Calculated properties

[r2SCAN] InGaAsSb (space group Ima2): mass density = 5.510 g/cm³, mean NN distance = 2.587 Å, a-axis lattice constant = 8.631 Å, lattice parameter b = 8.644 Å, length of lattice vector c = 12.32 Å
[PBE] SnSiO₄ (space group No. 4), +3% biaxial strain parallel to (001), zero out-of-plane strain: computed bandgap energy = 2.87 eV